First-principles data

Formula & Case & Functional & Remark & Reaction energy for dissociation at 0 K [eV] \\
\hline
the gas-phase dissociation MoOBr⁺ → MoBr + O⁺ & - & ωB97M-V//ωB97X-D3(BJ) & not checked against measurements & 11.61 \\
Cl⁻ formation from gas-phase SbCl$_{2}$(NCO)⁻ by neutral loss of SbCl(NCO) & - & ωB97M-V//ωB97X-D3(BJ) & not checked against measurements & 1.74 \\
HfH$_{4}$⁺(g) dissociating from its rearranged geometry to HfH$_{3}$⁺(g) and H(g) & - & ωB97M-V//ωB97X-D3(BJ) & not checked against measurements & 1.73 \\
gas-phase dissociation HfCl4(OMe2)⁻ → HfCl3(OMe2)⁻ + Cl & - & ωB97M-V//ωB97X-D3(BJ) & not checked against measurements & 5.09 \\
TaCl$_{5}$⁺ formation via neutral loss of CO from TaCl$_{5}$(CO)⁺ in the gas phase & - & ωB97M-V//ωB97X-D3(BJ) & not checked against measurements & 0.58 \\
gas-phase dissociation RhCp(NMe3)⁻ → RhCp⁻ + NMe3 & - & ωB97M-V//ωB97X-D3(BJ) & not checked against measurements; a ground state's spin is unsure; the ion is at best metastable; a dipole-bound anion wouldn't show in this basis & 0.53 \\
gas-phase dissociation FeCpCl(CO)2⁻ → FeCl(CO)2⁻ + Cp & - & ωB97M-V//ωB97X-D3(BJ) & not checked against measurements; the double hybrid and the other functionals disagree; spin-contaminated & 2.15 \\
reaction PHF$_{2}$⁺(g) → PF$_{2}$(g) + H⁺(g) & - & ωB97M-V//ωB97X-D3(BJ) & not checked against measurements & 6.25 \\
gas-phase fragmentation of the WHCl$_{5}$⁻ anion to WCl$_{5}$⁻ and atomic hydrogen & - & ωB97M-V//ωB97X-D3(BJ) & not checked against measurements; far from the other functionals & 1.64 \\
gas-phase dissociation IrCp(CO)(SMe2)⁻ (in loosely held pieces) → Ir(CO)(SMe2)⁻ + Cp & - & ωB97M-V//ωB97X-D3(BJ) & not checked against measurements; the ion is at best metastable; a dipole-bound anion wouldn't show in this basis & 2.93 \\
the gas-phase dissociation Rh(hfac)(C2H4)⁺ → Rh(C2H4) + hfac⁺ (rearranged) & hfac: hexafluoroacetylacetonato & ωB97M-V//ωB97X-D3(BJ) & not checked against measurements & 5.78 \\
the gas-phase dissociation SiCpF⁻ (rearranged) → SiCp⁻ (rearranged) + F & - & ωB97M-V//ωB97X-D3(BJ) & not checked against measurements; a ground state's spin is unsure; the ion is at best metastable & 5.71 \\
the gas-phase dissociation AlCl2(OSiMe3)⁻ → AlCl2⁻ + OSiMe3 & - & ωB97M-V//ωB97X-D3(BJ) & not checked against measurements & 4.24 \\
gas-phase dissociation SnMe3(OSiMe3)⁺ → SnMe3 + OSiMe3⁺ (rearranged) & - & ωB97M-V//ωB97X-D3(BJ) & not checked against measurements & 1.66 \\
gas-phase cleavage of W(C$_{2}$H$_{4}$)(CO)$_{4}$⁺ into W(CO)$_{4}$ and C$_{2}$H$_{4}$ with charge retention on C$_{2}$H$_{4}$ & - & ωB97M-V//ωB97X-D3(BJ) & not checked against measurements & 4.47 \\
the gas-phase dissociation ZnMe2(NCMe)⁻ → ZnMe(NCMe) + CH3⁻ & NCMe: acetonitrile & ωB97M-V//ωB97X-D3(BJ) & not checked against measurements; the ion is at best metastable; a dipole-bound anion wouldn't show in this basis & 2.96 \\
gas-phase dissociation HCl⁻ (in loosely held pieces) → Cl⁻ + H & - & ωB97M-V//ωB97X-D3(BJ) & not checked against measurements; the ion is at best metastable & 0.19 \\
gas-phase dissociation MoCpF2⁻ → MoF2 + Cp⁻ & - & ωB97M-V//ωB97X-D3(BJ) & not checked against measurements & 3.12 \\
gas-phase dissociation Mg(SMe)2⁻ → Mg(SMe) + SMe⁻ & - & ωB97M-V//ωB97X-D3(BJ) & not checked against measurements & 2.22 \\
gas-phase dissociation SnH(OMe)⁺ → SnH + OCH3⁺ (rearranged) & - & ωB97M-V//ωB97X-D3(BJ) & not checked against measurements & 1.80 \\
the gas-phase dissociation 1-C4F8⁺ → CF2CFCF2⁺ + CF3 & parent molecule: octafluoro-1-butene & ωB97M-V//ωB97X-D3(BJ) & not checked against measurements & 1.25 \\
gas-phase fragmentation of the SeOF$_{3}$⁻ anion to SeOF$_{2}$⁻ and atomic fluorine & - & ωB97M-V//ωB97X-D3(BJ) & not checked against measurements & 3.97 \\
the gas-phase dissociation RuH(PF3)3⁻ → RuH(PF3)2⁻ + PF3 & - & ωB97M-V//ωB97X-D3(BJ) & not checked against measurements & 2.32 \\
gas-phase dissociation HfCpF3⁺ → HfCpF2 + F⁺ & - & ωB97M-V//ωB97X-D3(BJ) & not checked against measurements & 14.86 \\
gas-phase dissociation InCl3(NHMe2)⁻ → InCl2(NHMe2) + Cl⁻ & - & ωB97M-V//ωB97X-D3(BJ) & not checked against measurements & 1.89 \\
gas-phase dissociation GeH(OMe)2⁺ → Ge(OMe)2 + H⁺ & - & ωB97M-V//ωB97X-D3(BJ) & not checked against measurements & 7.44 \\
the gas-phase dissociation Ge(OEt)2⁻ → Ge(OEt)⁻ + OEt & - & ωB97M-V//ωB97X-D3(BJ) & not checked against measurements; a structure keeps a stray imaginary mode & 3.51 \\
Br⁻ formation from gas-phase SiF$_{2}$Br⁻ by neutral loss of SiF$_{2}$ & - & ωB97M-V//ωB97X-D3(BJ) & not checked against measurements & 1.34 \\
gas-phase dissociation WCp(NO)⁻ → WCp⁻ + NO & - & ωB97M-V//ωB97X-D3(BJ) & not checked against measurements; a ground state's spin is unsure & 4.23 \\
the gas-phase dissociation GaMe2(OH)⁻ → GaMe2 + OH⁻ & - & ωB97M-V//ωB97X-D3(BJ) & not checked against measurements; the ion is at best metastable & 2.83 \\
H⁻ formation from gas-phase SiH$_{2}$(PH$_{3}$)⁻ by neutral loss of SiH(PH$_{3}$) & - & ωB97M-V//ωB97X-D3(BJ) & not checked against measurements & 2.53 \\
gas-phase dissociation SiF3(NHtBu)⁺ → SiF2(NHtBu)⁺ + F & - & ωB97M-V//ωB97X-D3(BJ) & not checked against measurements & 4.76 \\